Computed values

[SevenNet-l3i5 (machine-learned potential)] Cd3HgZn6S10 (Pm): energy of mixing from Hg2Zn3S5 and Cd2Zn3S5 in the R3m structure = 0.388 meV/atom
[HSE] CdHg3Zn6S10 (Pm) (remark: doubtful: it includes the strain energy of another functional's geometry): energy of mixing from Hg2Zn3S5 and Cd2Zn3S5 in the R3m structure = -0.377 meV/atom